Simulation summary

| formula | space group | case | functional | remark | result |
|---|---|---|---|---|---|
| orthorhombic NbGd3O7 | C222_1 | gadolinium vacancy hopping, ion charge: 3, path: the easiest | HSE06 on a learned potential's paths | - | migration barrier 2.24 eV |
| α-quartz GeO2 | - | potassium interstitial migration, q=+1 | r²SCAN | this method missed its lab check | migration barrier (along [0 0 1]) 0.24 eV |
| C | - | Mn migration by the interstitial mechanism, diamond-cubic, charge 0, unpaired electrons: 1 | r²SCAN | If the spin changes on the way, to 3 unpaired electrons, the barrier in r2SCAN could be as low as 1.38 eV; If the spin changes on the way, to 3 unpaired electrons, the barrier in HSE06 could be as low as 0.82 eV | migration barrier (in all three dimensions) 1.73 eV |
| TlHg5Cl11 | C2/m | Tl migration by the interstitial mechanism, charge: 1, path: the easiest | r2SCAN+rVV10 on a learned potential's paths | - | migration barrier 0.75 eV |
| zinc-blende AlAs | - | boron interstitial migration, q=-1 | RPA+ on r2SCAN's orbitals | r2SCAN's gap at that k-point is only 0.31 eV in one structure, and the RPA is unsure at small gaps | migration barrier (in all three dimensions) 0.38 eV |
| bixbyite Y2O3 | - | zinc interstitial migration, q=0 | RPA+ on HSE06's orbitals | In r2SCAN a form with the displaced host atom further from the guest, or the host further rearranged, lies up to 0.4 eV below the lowest compact form; this method missed its lab check | migration barrier (in all three dimensions) 0.32 eV |
| BN | P63/mmc | C migration by the vacancy mechanism, hexagonal, on N's site, paired with a vacancy of N, charge 0 | r²SCAN | - | migration barrier (in all three dimensions) 5.94 eV; top of the highest hop in which the guest moves 5.04 eV |
| tetragonal BaO2 | I4/mmm | barium vacancy hopping, ion charge: 2, path: the easiest | r2SCAN on a learned potential's paths | - | migration barrier 1.24 eV |
| tetragonal Ga10NiLa2 | I4/mmm | gallium vacancy hopping, path: the easiest | r2SCAN on a learned potential's paths | - | migration barrier 0.24 eV |
| HfO2 | - | F migration by the vacancy mechanism, polar orthorhombic, on O's site, paired with a vacancy of O, charge +3 | CCSD(T) embedded in RPA+ | The guest and the vacancy have formal charges of one sign, so they may repel, and be kept together only by the definition; this method missed its lab check | migration barrier (along [0 0 1]) 0.64 eV |
| rutile TiO2 | - | copper interstitial migration, q=+2, unpaired electrons: 1 | CCSD(T) embedded in RPA+ | this method missed its lab check | migration barrier (along [0 0 1]) 0.21 eV |
| 4H-SiC | - | boron interstitial migration, q=+3 | CCSD(T) embedded in RPA+ | this method missed its lab check | migration barrier (within the (0 0 1) plane) 1.47 eV |
| zinc-blende GaP | F-43m | ruthenium interstitial migration, q=+2 | r²SCAN | At the highest saddle the closed shell isn't the lowest electronic state; If the spin changes on the way, to 2 unpaired electrons, the barrier in r2SCAN in the smaller cell could be as low as 1.57 eV | migration barrier (in all three dimensions) 1.69 eV |
| trigonal Mn2Na14O9 | P-3 | sodium vacancy hopping, ion charge: 1, path: the easiest | HSE06 on a learned potential's paths | - | migration barrier 0.57 eV |
| NaCl-type DySe | - | selenium vacancy hopping, path: the easiest | r2SCAN on a learned potential's paths | - | migration barrier 1.65 eV |
| diamond-cubic Ge | - | lithium interstitial migration, q=+1 | RPA+ on r2SCAN's orbitals | - | migration barrier (in all three dimensions) 0.47 eV |
| zinc-blende ZnS | F-43m | germanium interstitial migration, q=0 | HSE06 | - | migration barrier (in all three dimensions) 0.69 eV |
| alpha-Ga2O3 | - | gallium vacancy hopping, ion charge: 3, path: the easiest | r2SCAN on a learned potential's paths | - | migration barrier 1.69 eV |
| hexagonal La2O3 | P-3m1 | arsenic interstitial migration, q=-1 | r²SCAN | The lowest form's or the saddle's largest moves, in the smaller cell and then in HSE06, add up to over 0.8 Å, so HSE06's value is less sure | migration barrier (within the (0 0 1) plane) 0.44 eV; upper bound on the migration barrier (in all three dimensions) 1.21 eV |
| θ-Al2O3 | - | molybdenum interstitial migration, q=+2, unpaired electrons: 2 | RPA+ on HSE06's orbitals | this method missed its lab check | migration barrier (along [0 1 0]) 0.92 eV |
| tetragonal TiSrO3 | - | strontium vacancy hopping, q=-2 | RPA+ on r2SCAN's orbitals | In 80 sites r2SCAN's value is 4.21 eV, so it may not be converged with the cell's size; not checked against measurements | migration barrier (one hop, over the shortest distance, 3.90 Å) 4.08 eV |
| zinc-blende InP | - | sulfur–vacancy pair moving on the phosphorus sublattice, q=+2 | CCSD(T) embedded in RPA+ | The guest and the vacancy have formal charges of one sign, so they may repel, and be kept together only by the definition; The program warned of gap_may_close; The region's orbitals weren't clearly set apart from the rest in both structures, so the two regions may not be alike; The program warned of embedding_orbital_count_uncertain and gap_may_close; this method missed its lab check | migration barrier (in all three dimensions) 2.28 eV |
| layered perovskite TiSr2O4 | - | strontium vacancy hopping, ion charge: 2, path: the easiest | r2SCAN on a learned potential's paths | - | migration barrier 1.81 eV |
| Y3Al5O12 | Ia-3d | As migration by the interstitial mechanism, garnet, charge +3 | HSE06 | - | migration barrier (along [1 1 1]) 0.81 eV |
| diamond-cubic Si | - | indium–vacancy pair moving on the silicon sublattice, q=-1 | HSE06 | In r2SCAN, at the lowest form, the triplet lies only +0.02 eV from the closed shell before it relaxes, and it has a path only in the smaller cell; r2SCAN's value in the smaller cell, where this and the later corrections are taken, differs from the larger cell's by 0.20 eV; this method missed its lab check | migration barrier (in all three dimensions) 2.27 eV |
| GaSb | - | Ag migration by the interstitial mechanism, zinc-blende, charge +1 | r²SCAN | - | migration barrier (in all three dimensions) 0.24 eV |
| bcc Mo | Im-3m | magnesium–vacancy pair moving on the molybdenum sublattice | r²SCAN | - | migration barrier (in all three dimensions) 1.48 eV; top of the highest hop in which the guest moves 0.65 eV; activation energy of diffusion 4.39 eV; vacancy formation energy 3.07 eV; solute-vacancy binding energy (positive if they attract) 0.16 eV |
| Cu2O | Pn-3m | Ti migration by the interstitial mechanism, cuprite, charge +2 | HSE06 | At the lowest form or the saddle a carrier is only weakly bound, and spreads over much of the supercell; The lowest form's or the saddle's largest moves, in the smaller cell and then in HSE06, add up to over 0.8 Å, so HSE06's value is less sure; At the highest saddle the closed shell isn't the lowest electronic state | migration barrier (in all three dimensions) 1.13 eV |
| zinc-blende BAs | - | nitrogen interstitial migration, q=+1 | RPA+ on r2SCAN's orbitals | r2SCAN's gap at that k-point is only 0.40 eV in one structure, and the RPA is unsure at small gaps; this method missed its lab check | migration barrier (in all three dimensions) 1.60 eV |
| tetragonal ZrO2 | - | nitrogen interstitial migration, q=+3 | r²SCAN | The lowest form's or the saddle's largest moves, in the smaller cell and then in HSE06, add up to over 0.8 Å, so HSE06's value is less sure; this method missed its lab check | migration barrier (in all three dimensions) 0.93 eV |
| NaCl | - | Cl migration by the vacancy mechanism, rock-salt, charge +1 | CCSD(T) embedded in RPA+ | - | migration barrier (one hop, over the shortest distance, 3.97 Å) 0.81 eV |
| ZnO | - | Ge migration by the interstitial mechanism, wurtzite, charge +2 | RPA+ on r2SCAN's orbitals | In r2SCAN a form with the displaced host atom further from the guest, or the host further rearranged, lies up to 0.3 eV below the lowest compact form; this method missed its lab check | migration barrier (within the (0 0 1) plane) 0.75 eV |